crystal & symmetry & system & functional & remark & result \\
\hline
La2Ir4InGa3 & P-4m2 & Ru substituting for Ir (site 1 of 3), 5% Ru & HSE06 hybrid DFT & - & density of states N(E) averaged over approximately E$_F$ ± 0.4 eV 0.348 states/eV per atom \\
Co$_4$NiCu & No. 174 & neutral vacancy on the Cu sublattice, vs. pure elements, 36 atoms/cell & mBEEF & doubtful: it includes the strain energy of another functional's geometry & E$_{form}$ 1.17 eV \\
In$_2$Sb$_2$Se$_3$Te$_3$ & No. 1 & substitutional S impurity at the Te site (site 3 of 3), 1/9 substitution & rVV10 & - & density of states N(E) averaged over approximately E$_F$ ± 0.4 eV 0.324 states/eV per atom \\
zircon-type scandium orthovanadate & No. 141 & substitutional Re impurity at the Sc site, 1/6 substitution & r2SCAN+rVV10 & doubtful: differences from other cells or methods may come from unequal k-meshes, smearings or other settings & maximum site-projected spin moment 1.329 μ_B \\
YScGa2N4 & P2/m & - & N12-SX & - & calculated largest gap near E$_F$ 2.549 eV; calculated E$_{gap}$ (HOMO-LUMO) 2.549 eV \\
Rb$_2$PdH$_2$ & No. 139 & - & HSE06 hybrid DFT & - & calculated E$_g$^dir 2.037 eV; directionally averaged hole effective mass (harmonic mean) 1.770 m_0 \\
PtGaSi & F-43m & neutral Si vacancy, 48-atom cell, from the pure elements & DFT (PBEsol) & doubtful & E$_{form}$ 1.26 eV \\
Gd2ZrO5 & Cmcm & (001) surface, 10.9 Å film & HSEsol & - & E$_{vac}$ − E$_{VBM}$ 4.95 eV \\
InAlN$_2$ & No. 33 & (010) slab, 10.0-Å-thick slab & PET-OMAD-S (machine-learned potential) & - & surface energy 1.83 J m-2 \\
Rb$_2$TeO$_4$ (rubidium tellurate) & No. 139 & - & DSH & - & calculated largest gap near E$_F$ 4.845 eV; calculated E$_{gap}$ (HOMO-LUMO) 4.845 eV \\
Sr$_2$InReO$_6$ & No. 14 & (010) slab, 11.5-Å-thick slab & BLYP & doubtful: it includes the strain energy of another functional's geometry & surface energy 0.98 J m-2 \\
HfZrAs$_2$S$_2$ & No. 5 & neutral vacancy on the Hf sublattice, vs. pure elements, 30 atoms/cell & r2SCAN meta-GGA & - & E$_{form}$ 6.19 eV \\
Au$_4$Si & No. 20 & (001) slab, 11.7-Å-thick slab & rMS-RPBEl & doubtful: it includes the strain energy of another functional's geometry & surface energy 0.83 J m-2 \\
Hf$_2$Te$_3$Se$_5$ & No. 6 & - & DFT (PBEsol) & - & density of states N(E) averaged over approximately E$_F$ ± 0.4 eV 0.222 states/eV per atom; shear modulus (VRH average) 29.21 GPa; aggregate Young's modulus Y (VRH) 67.09 GPa; highest Γ-point phonon frequency of the simulation cell 207.0 1/cm; ΔE$_{mix}$ vs. P4/mcc HfTe$_4$ and P4/mcc HfSe$_4$ 0.622 meV atom⁻¹; Poisson's ratio ν$_H$ in the Hill approximation 0.148 \\
La$_4$CuZn & No. 123 & - & r2SCAN meta-GGA & - & lattice parameter along the a axis 3.781 Å; c 12.62 Å \\
PtNiZn$_3$ & No. 15 & (010) slab, 13.6-Å-thick slab & vdW-DF3-opt2 & - & work function 4.05 eV \\